- Ca-doped polar orthorhombic ZrO2 (Pca2₁) with Ca on 6.25% of cation sites and charge-compensating vacancies on 3.12% of O sites, (001) film at +2% biaxial strain, one quasi-random Zr30Ca2O62 cell: r2SCAN+rVV10 (remark: the polar phase is strongly distorted) ⟨Z*⟩ of Ca 2.51 e, ⟨Z*⟩ of Zr 5.34 e, ⟨Z*⟩ of O -2.67 e